DFT results

According to HSE06, an N atom on the Si site of a Si dangling bond backed by three C, near the interface of SiO$_{2}$ on 4H-SiC(11$\bar{2}$0) (depth 0.8 Å in 4H-SiC, interface 2) (remark: one site in one model; this method missed its lab check) has a Fermi level above the 4H-SiC VBM at which charge states +1 and 0 have equal formation energy of 0.99 eV.